First-principles data

CrB-type ZrNi was studied in r2SCAN, where its density equals 7.52 g/cm³, its energy above competing phases equals -68 meV/atom, its cohesive energy equals 5.63 eV/atom and its states at Fermi level equals 0.49 per eV per atom. When it is measured, the cohesive energy is 5.88 eV per atom (B33 (CrB type)).

monoclinic TiCl3 (C2/m) was studied in PBE, where its density equals 2.31 g/cm³, its energy above competing phases equals 27 meV/atom and its cohesive energy equals 4.04 eV/atom. In experiments on TiCl3 (hexagonal), the density is 2.64 g/cm³ (298 K). In experiments on TiCl3 (phase not stated), the cohesive energy is 3.93 eV per atom (heats of formation).